At the r2SCAN level, TaNbCo2 (space group P21/m) shows a compression modulus of 204 GPa.
At the HSE06 level, K$_{2}$GeSe$_{2}$S (space group C2/m, #12) shows a calculated band gap of 2.77 eV.
According to HSE06, CrSn3Br2Cl6 (space group C2/m) has a calculated band gap of 2.31 eV.
According to r2SCAN+rVV10, C$_{13}$H$_{13}$F$_{3}$O$_{2}$ (space group P$\bar{1}$, #2) has an energy above the ground-state hull of 194 meV atom⁻¹, an atomisation energy per atom of 4.90 eV atom⁻¹ and a theoretical density of 1.56 g/cc.